With DFT (r2SCAN), we obtain for Ca2Pd12As7 in P-3, #147 a formation energy of -0.6 eV/atom. Calculations on Sr2Ag3Zn4Ga in P-4m2, #115 with DFT (r2SCAN) yield a formation energy of -0.2 eV/atom. Calculations on C12H24Cl2CuMn2N4O8 in P-1, #2 with r²SCAN+rVV10 yield a field gradient Vzz (Cu) of -5.56 ×10²¹ V/m², a field gradient's asymmetry (Cu) of 0.13, a quadrupole coupling size (Cu) of 29.6 MHz, a highest NQR line (Cu) of 14.8 MHz, a field gradient Vzz (Mn) of 5.21 ×10²¹ V/m² and a field gradient's asymmetry (Mn) of 0.05. With HSE06 + SOC, we obtain for BiInTe in Pnma, #62 a mean electron effective mass of 0.19 m_e. Calculations on Ba2Zn3Sn in Fmmm with DFT (r2SCAN) yield a reflectance (450 nm) of 38 %, a reflectance (550 nm) of 40 %, a reflectance (633 nm) of 52 % and a reflectance (650 nm) of 53 %. Calculations on ZrNi4Sn in F-43m, #216 with DFT (r2SCAN) yield a shear modulus of 70.5 GPa, a Young's modulus of 187 GPa, a Poisson ratio of 0.33, a density of 9.11 g/cm³, a hydrostatic bulk modulus of 180 GPa and a universal anisotropy index of 0.23. Calculations on La2CuGa3Al4 in P-4m2, #115 with DFT (r2SCAN) yield a mean Bader basin volume (La) of 23.0 Å³, a mean Bader basin volume (Cu) of 21.1 Å³, a mean Bader basin volume (Ga) of 27.2 Å³ and a mean Bader basin volume (Al) of 12.4 Å³. With r²SCAN+rVV10 shifted to the HSE06 gap, we obtain for LuBiCl6 in C2 a refractive index at long wavelengths of 1.92, an electronic permittivity of 3.68, a refractive index at 589 nm of 1.97, a birefringence at long wavelengths of 0.062, a birefringence at 589 nm of 0.069 and a Abbe number of 24. With DFT (r2SCAN), we obtain for NbPt9Al2 in P4/mmm, #123 a nearest neighbours (Pt–Al) of 2.70 Å, a nearest neighbours (Pt–Pt) of 2.76 Å and a nearest neighbours (Nb–Pt) of 2.77 Å. Calculations on Cs2MnPo2 in Ibam with r²SCAN+rVV10 yield a hole mass (along a) of 2.3 m_e and a hole mass (along c) of 2.9 m_e. Calculations on La4Bi2SbAs in P2/m, #10 with r²SCAN+rVV10 yield an absorption of a small sphere in water (400 to 700 nm) of 11 μm²/μm³ and an absorption of a small sphere in water (700 to 1350 nm) of 5.0 μm²/μm³. Calculations on HfZr3Sb2 in P-4m2, #115 with DFT (r2SCAN) yield a volume of 22 Å³/atom.